{"formula": "Cu₂CdSnS₃Se", "sg": "Cm", "case": "Sb at the Sn position (Sb_Sn), 1 of 4 replaced", "xc": "r2SCAN", "substitutional energy [eV]": 1.39}
{"formula": "bismuth orthoniobate", "sg": "P-1", "case": "Zn at the Bi position (Zn_Bi) (6-fold site), 1 of 4 replaced", "xc": "PBEsol", "substitutional energy [eV]": 1.57}